Simulation summary

ωB97M-V//r2SCAN+rVV10 predicts that BMe3 adsorbed on Si0.5Ge0.5(100)-(2×1), with one H on each dimer atom (coverage 0.82 per nm², intact) (remark: not checked against measurements; one random arrangement of the alloy) has an E_slab+ads − E_slab − E_ads,free of -0.38 eV.

r2SCAN on HSE06 geometries predicts that a Co interstitial (Co(i)) in monoclinic HfO2 (P2_1/c) (0 charge state, S = 1/2, symmetry close to C1) has a total net spin on cobalt atoms of 1.27 electrons, a total net spin on hafnium atoms of -0.23 electrons and a total net spin on oxygen atoms of -0.04 electrons.

PBEsol ΔSCF on HSE06 geometries gives an O atom (bonded to 3 Al at 1.74 to 1.87 Å; 5.4 Å into the amorphous Al2O3 from the interface) in a stack of Al2O3/In0.5Ga0.5As(001) stack (cation-terminated substrate) (remark: atoms' shifts narrowly missed their lab check; one small model of the interface; the alloy is an ordered stand-in) an O 1s core-level shift with respect to the mean binding energy in the a-Al2O3 interior of -0.46 eV, an O 1s binding-energy shift in the initial-state approximation, referenced to the mean line inside the amorphous Al2O3 layer of -0.43 eV and a screening contribution to the O 1s binding energy shift relative to the average in the amorphous Al2O3 interior of -0.03 eV.

RPBE//rev-vdW-DF2 gives the surface reaction acac(ads) + O(ads) → CH3C(O)CC(CH3)O(ads) + OH(ads) on Mo(110) (acac: acetylacetonate) (remark: not checked against measurements) a reaction energy relative to isolated adsorbed species, without coadsorbate interactions of 0.53 eV.

DD-PBE0 on HSE06 geometries gives a N-for-O substitution (N(O)) in tetragonal GeO2 (charge 0, spin 1/2, about C2v symmetry, nucleus: O with 3 Ge at 1.88 to 1.92 Å, 2.69 Å from the atom with the most spin, mean of 4 alike) an isotropic ¹⁷O HFCC of -6.57 MHz, an anisotropic ¹⁷O hyperfine coupling constant b (A∥ = a + 2b) of -3.38 MHz, a ¹⁷O nuclear quadrupole coupling e²Qq/h of 7.84 MHz and a N↑ − N↓ in the atom's Voronoi cell of 0.018 electrons.

rev-vdW-DF2 on r2SCAN+rVV10 geometries predicts that single Zr atom on free-standing graphene with a six-atom vacancy (one ring removed) whose 6 edge atoms are each terminated by one H (remark: the same calculation in r2SCAN+rVV10 missed its lab check; a site away from the opening is lower) has a binding energy at the most stable site, relative to the free atom (positive = bound) of 2.55 eV and a lowest-energy-site energy with respect to an adatom on the pristine monolayer of -0.40 eV.

PBEsol gives 4-atom Ir cluster on α-SiO2(101) (cristobalite) with a surface F density of 4.9 nm⁻² (lowest-energy geometry found, no chemical reaction with the support) (remark: the same calculation in r2SCAN+rVV10 missed its lab check; rests on an intact structure that is metastable against reacting with the surface) an E_form per atom (vs. bulk metal) of 4.05 eV, a mean adsorption energy per atom relative to free atoms (positive = exothermic) of 4.33 eV and a fragmentation energy into adsorbed clusters of 2 and 2 atoms of 5.19 eV.

r2SCAN+rVV10 gives a C atom (in C9H17HfN2; bonded to H, 2 C and Hf; one of 5 alike) of the adsorbed product of the step Si-H* + HfCp(NMe2)3 → Si-Hf(C5H5)(NMe2)2* + HNMe2 on H/Si(100)-(2×1) (1 ML, one H per dimer atom) (at a coverage of 0.85/nm²) (remark: the product may have lower forms) an interatomic distance between bonded C and H atoms of 1.08 Å, a lower end of the C–C bond-length range of 1.41 Å, a maximum C–C bond length of 1.42 Å, an interatomic distance between bonded C and Hf atoms of 2.52 Å and a vertical distance above the highest heavy atom of the adsorbate-free surface of 2.7 Å.

DD-RSH-CAM predicts that Hf on Ga's site in zinc-blende GaAs (F-43m) (remark: spin-orbit coupling matters here, and is left out; less sure for a partly filled d or f shell; this method missed its lab check) has a donor level (1+/0) above Ev of 1.33 eV and a donor ionization energy (1+/0) of 0.24 eV.

PBE0-D3(BJ)//ωB97X-D3(BJ) gives the gas-phase dissociative electron attachment e⁻ + GeMe3(OSiMe3) → GeMe2(OSiMe3) + CH3⁻ (remark: not checked against measurements) a thermochemical threshold Eth(0 K) of 3.42 eV.

r2SCAN predicts that an O atom (bonded to 1 In and 2 Ga; 2.88 Å from the defect) at an O vacancy (charge 0; the missing O was bonded to 2 In, 1 Ga and 1 Zn; nearest metals Ga at 1.5 Å, Zn at 2.2 Å, In at 2.3 Å, In at 2.8 Å and Ga at 3.3 Å) in amorphous InGaZnO4 (cooled at 270 K/ps) (remark: not checked against measurements; a learned potential made the glass; with the core hole its sign may differ) has a ΔEB(O 1s, initial state) with respect to the pristine-film O average of 0.28 eV and an initial-state ΔBE(O 1s) vs. the same atom without the defect of -0.26 eV.

LDA gives layered hexagonal (held flat) Al0.75Sc0.25N with Y on 8.33% of the cation sites (clamped to the wurtzite phase's (0001) plane at +1% biaxial strain, one quasi-random Al32Sc12Y4N48 cell) (remark: not checked against measurements) a ΔE relative to the wurtzite film of 168.4 meV per formula unit.

B2GP-PLYP-D3(BJ)//ωB97X-D3(BJ) gives the gas-phase dissociation TMDSO → CH3SiHOSiH(CH3)2 + CH3 (parent molecule: 1,1,3,3-tetramethyldisiloxane) (remark: not checked against measurements) a bond dissociation energy at 0 K of 3.87 eV.

r2SCAN+rVV10 gives a free-standing (0001) film of 10 cation layers cut from layered hexagonal (P63/mmc) ZnO (indices in the a, b, c = 3.4, 3.4, 4.4 Å setting, adsorbate-free) (remark: not checked against measurements) a surface energy per unit area (mean of both faces) of 0.73 J m-2, a total energy with respect to the bulk wurtzite structure (space group P63mc) of 199.7 meV per cation, an energy of the crystal that it was cut from relative to the bulk wurtzite (P63mc) phase of 106.9 meV per cation and an unsigned vacuum potential jump ΔV_vac between opposite faces of 0.00 eV.

optB88-vdW//rev-vdW-DF2 predicts that the reaction Ti(N(CH3)2)2* → Ti(N(CH3)2)* + N(CH3)2* on Si-terminated C49-TiSi2(021) (axes a < c < b) (remark: this method puts whole depositions too far uphill) has a reaction energy relative to isolated adsorbed species, without coadsorbate interactions of -0.27 eV.

r2SCAN predicts that 4H-SiC (P63mc) doped with phosphorus to 1.3×10²¹ cm⁻³ (2.78% of the silicon sites) (periodic array of neutral dopants, site beside 4 C (quasi-cubic), at the undoped r2SCAN lattice, site symmetry 3m) (remark: the same calculation in HSE06 missed its lab check; another form is close in energy, and other methods may prefer it) has a relative change in optical effective mass due to spin-orbit coupling for the undoped host with rigid bands at the same electron density of 0.0 %.

r2SCAN gives interstitial oxygen in amorphous indium gallium zinc oxide (In:Ga:Zn = 1:3:2) (charge -1, with O bonded to Zn at 1.93 Å, Zn at 2.12 Å, In at 2.18 Å, Ga at 2.27 Å) (remark: a learned potential made the glass) a q_Bader of that O of -1.13 e.

ωB97M-V/SMD//B3LYP-D4 predicts that the cleavage of the Si–Si bond in the Si cluster model Si(SiH3)(OH)F-SiH3 by aqueous HF2⁻ (3 extra explicit H2O, [etchant] = 1 M, associative pathway) (remark: this method missed its lab check) has a gas-phase ΔEel part of the activation Gibbs energy at 25 °C of -102.6 kJ mol⁻¹, an implicit-solvent correction to the activation free energy at 25 °C of 91.8 kJ mol⁻¹, a zero-point component ΔE_ZPE of the Gibbs activation energy at 25 °C of 7.7 kJ mol⁻¹, a thermal enthalpy contribution to the Gibbs free energy of activation at 25 °C of -1.1 kJ mol⁻¹ and a −TΔS contribution to ΔG‡ at 25 °C of 55.7 kJ mol⁻¹.

rev-vdW-DF2//r2SCAN+rVV10 gives the removal of one surface atom as GeBr(g) on Ge(100)-p(2×2) + 1.6 Br/nm², adsorbed on the bare buckled-dimer surface (1.28 nm² supercell) (remark: not checked against measurements; an upper bound) a ΔE_rem (minimum over sites found, any ligands supplied by the surface) of 3.75 eV.

optB88-vdW//PBE0-D3(BJ) gives the gas-phase reaction CH2CHCHCCH2 → CH2CCHCCH + H2 (remark: not checked against measurements) a heat of reaction, ΔH, at 298 K of 177.6 kJ mol⁻¹.

B2GP-PLYP-D3(BJ)//ωB97X-D3(BJ) gives electron-impact dissociative attachment of ZrCl3Br gas forming ZrCl3 and Br⁻ (remark: not checked against measurements) a thermochemical threshold Eth(0 K) of 1.08 eV.

binary-encounter-Bethe (BEB) theory on Hartree-Fock orbitals with an ωB97M-V threshold predicts that gaseous SiF4 (name: silicon tetrafluoride) (remark: not checked against measurements; its ionization threshold is unsure) has an electron-impact total ionization cross section (TICS) at 20 eV of 0.329 Å², an electron-impact total ionization cross section (TICS) at 30 eV of 2.06 Å², an electron-impact total ionization cross section (TICS) at 50 eV of 4.21 Å², an electron-impact total ionization cross section (TICS) at 70 eV of 5.23 Å², an electron-impact total ionization cross section (TICS) at 100 eV of 5.78 Å² and an electron-impact total ionization cross section (TICS) at 200 eV of 5.49 Å².

LDA gives SrTiO3 perovskite (2 Gd_Sr + 1 Sr vacancy per 8 f.u.) (lowest arrangement found, stress-free, space group Pmm2, pseudocubic axes a ≤ b ≤ c) (remark: the same calculation in r2SCAN+rVV10 missed its lab check; the cell is polar, so this may be a frozen ferroelectric's response; omits the quantum motion that keeps real SrTiO3 non-polar) a wavenumber of the soft transverse optical phonon polarised along a of 95 cm-1, a frequency of the soft mode polarized along b of 97 cm-1, a c-axis soft-mode frequency of 144 cm-1, a fractional soft-mode contribution to ε_ion along a of 0.22, a relative contribution of the soft mode to the lattice dielectric constant along b of 0.21 and a soft-mode share of the c-axis lattice permittivity of 0.18.

PBE0-D3(BJ)//ωB97X-D3(BJ) gives the gas-phase dissociation CHFI2 → CHFI + I (remark: not checked against measurements) a bond dissociation energy at 0 K of 2.04 eV.

RPBE gives Ir-vacancy-assisted migration of Ir-site Ag in fcc Ir (Fm-3m) (path: the lowest for long-range travel) (remark: the same calculation in PBEsol missed its lab check) a lowest eigenvalue of the saddle-point elastic dipole tensor relative to the orientation-averaged ground state (positive for lattice expansion) of -2.6 eV, a middle principal value of the elastic dipole difference between the transition state and the orientational average of the ground state, positive for expansion of 6.0 eV and a largest principal value of the saddle-point elastic dipole tensor relative to the orientationally averaged ground-state dipole tensor (positive for lattice expansion) of 18.8 eV.

PBEsol predicts that polar orthorhombic (Pca21) ZrO2 with Ca on 3.12% of the cation sites and compensating vacancies on 1.56% of the O sites (ε_biax = +2%, (001) film, one Zr31CaO63 SQS, monodomain, axes: 1 long, 3 along P (P = 0 in fluorite)) (remark: not checked against measurements) has an effective d33 of a film clamped by its substrate, along the film normal of -6.16 pm/V.

r2SCAN ΔSCF on HSE06+D3(BJ) geometries predicts that an O atom (bonded to 2 Hf at 1.89 to 2.07 Å with an angle of 144°; 0.0 Å from the defect's centre; 2.0 Å into the amorphous HfO2 from the interface) at an O dangling bond (backed by one Hf) (charge -1; 2.0 Å into the amorphous HfO2 from the interface) in a stack of a-HfO2-coated MoS2 monolayer (remark: atoms' shifts narrowly missed their lab check; one small model of the interface) has an O 1s BE shift (reference: mean peak position inside the amorphous HfO2, defect absent) of -1.39 eV.

RPBE//rev-vdW-DF2 gives the reaction Ru(CH3C(CH)C(CH2)CH3)(CO)3* → Ru(CO)3* + CH3C(CH)C(CH2)CH3* on Ru/Si-terminated CsCl-type RuSi(110) (remark: this method puts whole depositions too far uphill) a reaction energy relative to isolated adsorbed species, without coadsorbate interactions of -0.46 eV.

PBE0-D3(BJ) predicts that gaseous [W(OMe)5]2 (remark: a ground state's spin is unsure) has a ΔES–T (E_singlet − E_triplet) of -36.5 kJ mol⁻¹.

r2SCAN+rVV10//rev-vdW-DF2 gives the surface reaction NH2(ads) + O(ads) → NH(ads) + OH(ads) on Al/Ir-terminated IrAl(110) (remark: the same calculation in rev-vdW-DF2 missed its lab check) an Ea relative to separately adsorbed reactants of 0.96 eV.

PBEsol predicts that wurtzite ZnO doped with 75% Mg on the cation sites (0 GPa, Mg36Zn12O48 quasirandom supercell, single configuration) (remark: not checked against measurements) has an open-circuit longitudinal sound velocity along the c axis of 7.28 km s⁻¹.

B2GP-PLYP-D3(BJ)//ωB97X-D3(BJ) gives the gas-phase ion-pair formation e⁻ + Ti(NMe2)2(OH) → Ti(NMe2)2⁺ + OH⁻ + e⁻ (remark: not checked against measurements) a thermochemical threshold Eth(0 K) of 9.23 eV.